Simulation summary

[r2SCAN] interstitially incorporated Sr in amorphous SiO2, charge +1, mean over cells' lowest sites (remark: this method missed its lab check; a learned potential made the glass; charge or spin leaves the guest in some cells): nearest-neighbor distance of Sr = 2.43 Å